First-principles data

We ran r²SCAN+D4 on C2H7As in P-1 and found that its theoretical density is 1.73 g/cm³.

When NaYSn in P63/mmc is calculated with DFT (r2SCAN), the theoretical density is 4.75 g/cm³, the E_hull (compound itself excluded from the hull) is -4 meV atom⁻¹, the atomisation energy per atom is 3.43 eV/atom and the Fermi-level density of states is 0.09 per eV per atom.

When Ag2VO4 in P-1 is calculated with DFT (r2SCAN), the theoretical density is 5.05 g/cm³, the E_hull (compound itself excluded from the hull) is 67 meV atom⁻¹ and the atomisation energy per atom is 4.43 eV/atom.

When GdNb2BeB5 in P6_3/mmc, #194 is calculated with DFT (r2SCAN), the theoretical density is 7.20 g/cm³, the E_hull (compound itself excluded from the hull) is 10 meV atom⁻¹, the atomisation energy per atom is 6.46 eV/atom and the Fermi-level density of states is 0.14 per eV per atom.